GGA-PBEsol predicts that Pd₄Ag₂P [P4/mmm] has a total magnetic moment per atom of 0.0 μB/atom.
rev-vdW-DF2 predicts that Hg₂SnF₆ [P-1] has a total magnetic moment per atom of 0.0 μB/atom.
r²SCAN gives K₂MgBeF₆ [Fm-3m] a total magnetic moment per atom of 0.0 μB/atom.
r²SCAN gives LaNiP [P-6m2] a total magnetic moment per atom of 0.0 μB/atom.
r2SCAN+rVV10 predicts that Nb₉Pd [R-3m] has a total magnetic moment per atom of 0.0 μB/atom.
r²SCAN gives Ca₂(CO₃)I₂ [P321] a total magnetic moment per atom of 0.0 μB/atom.
optB86b-vdW gives wurtzite ammonium fluoride a total magnetic moment per atom of 0.0 μB/atom.
r²SCAN gives Cs₂Ba₂CeO₅ [C2] a total magnetic moment per atom of 0.0 μB/atom.